Computed values

Crystal; Space group; Theory; Compression modulus [GPa]
CaBe2Ge2-type TbIr2Si2; -; DFT-r2SCAN; 195
TaMo2O8; Cm; r2SCAN+U+rVV10; 26